Calculated properties

Within r2SCAN+rVV10, one Xe atom in amorphous-phase SiO<sub>2</sub> (at one cell's lowest site, centred 3.07 Å from the nearest atom of the undisturbed glass, closest contact Xe to O 3.18 Å) (remark: not checked against measurements; a learned potential made the glass) is found to have a solution energy (from the free gas, negative if bound) of -0.04 eV and a zero-point correction to the solution energy of 0.01 eV.